DFT results

crystal, space group, system, theory, result
orthorhombic Ca3SiBr2, Immm, (001)-oriented surface, r2SCAN+rVV10, VBM depth below vacuum 2.36 eV
DyZnAl, P63/mmc, -, DFT (r2SCAN), mean atomic volume 20.4 Å3/atom
monoclinic Sn3(P2O7)2, P21/c, -, "the study of doping limits (r2SCAN, against HSE06's band edges)", p-type dopability limit above the valence band edge 1.22 eV
rhombohedral Ca2Zn12Al5, R-3m, -, DFT (LDA), weighted surface energy γ̄ (Wulff shape) 1.048 J/m²; relative area of the most exposed facet family in the Wulff construction 30 %; degree of flatness of the equilibrium particle shape 1; elongation of the Wulff shape 1.05; sphericity of the Wulff shape 0.96; energy of formation of a 5 nm nanocrystal -0.056 eV per atom